First-principles data

- PdGe on Ge(110): r²SCAN with HSE06 band edges n-type Schottky barrier height 0.602 eV, p-type Schottky barrier height 0.0506 eV
- Al(111) deposited on AlSb(110): r²SCAN+rVV10 with HSE06 band edges (remark: this method failed a lab check: a barrier's change between two metals on one substrate) n-type Schottky barrier height 0.921 eV, p-type Schottky barrier height 0.633 eV
- AlTi4N3(0001) deposited on ferroelectric orthorhombic ZrO2(210): r²SCAN+rVV10 with HSE06 band edges (remark: this method failed a lab check: a barrier's change between two metals on one substrate) n-type Schottky barrier height 1.05 eV, p-type Schottky barrier height 4.45 eV
- SrNbO3(010) deposited on MoSe2(0001): r²SCAN+rVV10 with HSE06 band edges (remark: this method failed a lab check: a barrier's change between two metals on one substrate) n-type Schottky barrier height 0.457 eV, p-type Schottky barrier height 0.945 eV
- Pm-3n Mo3Ge(100) on Pca21 ZrO2(110), fit 3: r²SCAN+rVV10 with HSE06 band edges (remark: this method failed a lab check: a barrier's change between two metals on one substrate) n-type Schottky barrier height 1.33 eV, p-type Schottky barrier height 4.17 eV
- δ-NbN(100) deposited on rhombohedral BaTiO3(11-20): r²SCAN+rVV10 with HSE06 band edges (remark: this method failed a lab check: a barrier's change between two metals on one substrate) n-type Schottky barrier height 0.206 eV, p-type Schottky barrier height 3.46 eV
- hexagonal La(0001) deposited on CuInTe2(103): r²SCAN+rVV10 with HSE06 band edges (remark: this method failed a lab check: a barrier's change between two metals on one substrate) n-type Schottky barrier height 0.172 eV, p-type Schottky barrier height 0.660 eV
- Pm-3m PrCd(100) on P-3m1 SrMg2As2(0001), fit 2: r²SCAN+rVV10 with HSE06 band edges (remark: this method failed a lab check: a barrier's change between two metals on one substrate; 4f levels left out) n-type Schottky barrier height 0.114 eV, p-type Schottky barrier height 1.74 eV